Within r²SCAN, a substitutional Br impurity at the Se site (BrSe) in La5GaSe4 (I4/m) (sublattice concentration 1/12) is found to have a lattice constant a of 9.761 angstrom, a unit cell dimension c of 6.142 angstrom, an average of the 6 shortest interatomic distances from the doping site of 3.171 angstrom and a volume change per atom of 0.142 %.
cinnabar-type HgTe was studied in PBEsol, where its lattice constant a equals 4.511 angstrom and its unit cell dimension c equals 10.16 angstrom.
Within PBEsol, a substitutional Cd impurity at the Mg site (CdMg) (site 2 of 2) in Mg4NiZn (Fmmm) (sublattice concentration 1/16) is found to have a lattice constant a of 9.004 angstrom, a unit-cell parameter b of 9.002 angstrom, a unit cell dimension c of 10.79 angstrom, an average of the 13 shortest interatomic distances from the doping site of 3.037 angstrom and a volume change per atom of -0.304 %.
Fe3Si (P63/mmc) was studied in PBEsol, where its lattice constant a equals 4.908 angstrom, its unit cell dimension c equals 4.064 angstrom, its ρ_calc equals 7.664 g/cc, its nearest-neighbor distance averaged over all atoms equals 2.450 angstrom and its minimum interatomic distance equals 2.449 angstrom. In experiments on Fe3Si (D0_3, Fm-3m), the density is 7.25 g/cm³ (from lattice parameters).
Within r²SCAN, a substitutional Hg impurity at the Al site (HgAl) in SrTiPt2Al (I-4m2) (sublattice concentration 1/5) is found to have a lattice constant a of 4.218 angstrom, a unit cell dimension c of 11.51 angstrom, an average of the 4 shortest interatomic distances from the doping site of 2.795 angstrom and a volume change per atom of 1.136 %.
A substitutional Cr impurity at the In site (CrIn) in cubic InN (sublattice concentration 1/16) was studied in r²SCAN, where its lattice constant a equals 4.970 angstrom, its average of the 4 shortest interatomic distances from the doping site equals 1.899 angstrom and its volume change per atom equals -1.748 %.
Ta6C3N (R3) was studied in r²SCAN, where its lattice constant a equals 5.402 angstrom and its unit cell dimension c equals 15.02 angstrom.
Within PBEsol, Pb4Se3Te (Imm2) is found to have a lattice constant a of 6.201 angstrom, a unit-cell parameter b of 12.38 angstrom and a unit cell dimension c of 6.201 angstrom.
CsRbLa2O4 (P-6m2) was studied in HSE06, where its lattice constant a equals 3.743 angstrom, its unit cell dimension c equals 13.45 angstrom, its ρ_calc equals 5.699 g/cc, its nearest-neighbor distance averaged over all atoms equals 2.615 angstrom and its minimum interatomic distance equals 2.462 angstrom.
Within r²SCAN, a substitutional Sn impurity at the Al site (SnAl) in Ca2MgAl3 (R-3m) (sublattice concentration 1/24) is found to have a lattice constant a of 5.795 angstrom, a unit cell dimension c of 14.04 angstrom, an average of the 6 shortest interatomic distances from the doping site of 2.980 angstrom and a volume change per atom of 0.670 %.
Within r²SCAN, Cd3SbClI2 (Pm) is found to have a lattice constant a of 7.384 angstrom, a unit-cell parameter b of 4.727 angstrom and a unit cell dimension c of 7.748 angstrom.
Zr4NiGa (P4/mcc) was studied in r²SCAN, where its lattice constant a equals 6.625 angstrom, its unit cell dimension c equals 5.311 angstrom, its ρ_calc equals 7.030 g/cc, its nearest-neighbor distance averaged over all atoms equals 2.728 angstrom and its average distance between Ni and its 10 nearest neighbours equals 2.742 angstrom.